First-principles data

CsTlNiF₆ (Imma) by r²SCAN+U => volume 17.6 Å³ per atom
Sc₄IrZn₂Ga (R3̄m) by r²SCAN => volume 17.9 Å³ per atom
Rb4AgCl7 (C2/m) by r²SCAN+rVV10 => volume 32.3 Å³ per atom
CaPdUO₆ (P3̄1c) by r²SCAN => volume 13.8 Å³ per atom
CaYbGe₂N₄ (I4̄) by r²SCAN => volume 13.2 Å³ per atom
CaY₂PdO₆ (P2₁/c) by r²SCAN => volume 12.6 Å³ per atom
VRu₃Si₂ (P4/mmm) by r²SCAN => volume 12.7 Å³ per atom
Na4FeSbO6 (C2) by r²SCAN+U => volume 11.4 Å³ per atom
Ti3TaFe2 (P4/mmm) by r²SCAN => volume 14.5 Å³ per atom
CaRhP (P2₁/c) by r²SCAN => volume 19.2 Å³ per atom
Sr₂GaTcO₆ (Fm3̄m) by r²SCAN => volume 11.9 Å³ per atom
AgAuGa₂Se₄ (I4̄) by r²SCAN+rVV10 => volume 24.3 Å³ per atom
Cr₃SBr₄Cl₃ (P3m1) by r²SCAN+U+rVV10 => volume 23.4 Å³ per atom
MgIn₂Sn₆ (C2/m) by r²SCAN => volume 33.2 Å³ per atom
AcAs₂O₆Cl (C2/c) by r²SCAN => volume 18.9 Å³ per atom
MgPd₆Cu₂ (P3̄m1) by r²SCAN => volume 14.3 Å³ per atom